Computed values

| Crystal | System | Functional | Result |
|---|---|---|---|
| second intermediate in the aqueous cleavage of the B-O bond of BF2-OSi(OH)3 (a cluster model of borosilicate glass) by HF with H3PO4 | 3 further explicit waters, etchant at 1 mol/L, its parts already together, associative path; at this point: adduct | ωB97M-V/SMD//B3LYP-D4 | B-O Wiberg bond order (bond to the leaving group) 0.63; intrinsic atomic orbital charge on the central B 1.09 e; intrinsic atomic orbital charge on the leaving O -0.78 e |
| first intermediate in the aqueous cleavage of the B-O bond of B(OH)2-OSi(OH)3 (a cluster model of borosilicate glass) by HF | 2 further explicit waters, etchant at 1 mol/L, associative path; at this point: adduct | ωB97M-V/SMD//B3LYP-D4 | B-O Wiberg bond order (bond to the leaving group) 0.77; intrinsic atomic orbital charge on the central B 0.96 e; intrinsic atomic orbital charge on the leaving O -0.91 e; B-F Wiberg bond order (new bond) 0.70 |